Calculated properties

At the GGA-PBEsol level, Ga2AlBAs4 (Pm) shows an average distance from the As site to its first coordination shell of 2.331 Å.

At the GGA-PBE level, orthorhombic AlAs₄GaIn₂ (Fmm2, #42) (remark: doubtful: the result may have an error that comes from the set-up or the analysis) shows an average distance from the As site to its first coordination shell of 2.566 Å.